{"formula": "α-cristobalite SiO2(101) with 4.9 single silanols per nm²", "case": "band of the bend of OH bonded to Si (mixed with the motion of the slab's own bonds; 2 modes per cell) at the reacting site after the step O-MoCl4* + BEt3 → O-MoEtCl3* + BEt2Cl (earlier: MoCl5 binds at O-H and loses Cl as HCl), 1.6 nm² cell", "xc": "PBEsol", "remark": "not checked against measurements; the product may have lower forms; less sure, as it couples to atoms that were held", "IR intensity per cell with the field normal to the surface [km/mol]": 52}